Calculated properties

We ran hybrid DFT (HSE06) on Pb4Cd3S5Te2 [Cm] and found that its computed widest gap near the Fermi level is 1.343 eV and its computed gap between filled and empty levels is 1.343 eV.
We ran DFT (PBEsol) on a neutral bismuth-on-titanium antisite defect in tetragonal CuTi2Bi3 [P-4m2] (24-atom supercell) and found that its density of states within about 0.4 eV of the Fermi level is 0.693 states/eV per atom.
We ran hybrid DFT (HSE06) on CuAgZnSiS2Te2 [C2] and found that its formation energy is -0.39 eV/atom.
We ran r2SCAN+rVV10 on trigonal HfPd3Te7Se [P3m1] and found that its lattice constant a is 3.989 Å and its lattice constant c is 22.47 Å.
When a bismuth atom occupying a sulfur lattice site in beta-GaS [P63/mmc] (site fraction 1/16) is calculated with PET-OMat-S+D3(BJ) (machine-learned potential), the substitution energy is 2.83 eV.
We ran MS-B86bl on YZnSn [P63/mmc] and found that its density of states within about 0.4 eV of the Fermi level is 0.196 states/eV per atom.
We ran AM05 on rhombohedral Mg2Pd4AuBi(11-20) surface [R-3m] (film thickness 6.8 Å) and found that its work function is 4.29 eV.
We ran hybrid DFT (HSE06) on tetragonal MoRh6Ga [P4/mmm] and found that its formation energy is -0.44 eV/atom.
When Se substituting for Te in Y4C2Te [P21/m] (1 in 4) is calculated with v2-sregTM, the density of states within about 0.4 eV of the Fermi level is 0.510 states/eV per atom.
When monoclinic Lu2Si2O7(010) surface [P21/c] (film thickness 15.9 Å) is calculated with r2SCAN+rVV10, the ionization potential is 7.05 eV.
We ran SevenNet-l3i5+D3(BJ) (machine-learned potential) on KGeF3 [P21/m] and found that its bulk modulus is 16 GPa.
We ran DFT (r2SCAN) on the (110) surface of Mg4ZrAg5 [P4/mmm] (4.5 Å film) and found that its density of states within about 0.2 eV of the Fermi level is 0.693 states/eV per atom.